Simulation summary

## zinc-blende GaP (F-43m), vacancy of Ga next to interstitial H, charge -1, spin 1/2, about Cs symmetry, nucleus: P with 4 Ga at 2.36 to 2.38 Å, 3.82 Å from the atom with the most spin, mean of 2 alike
r2SCAN on HSE06 geometries results
remark: the isotropic part lacks core polarization
isotropic ³¹P hyperfine coupling constant: 48.4 MHz
axial hyperfine parameter b of phosphorus-31 (with A∥ = a + 2b): 17.8 MHz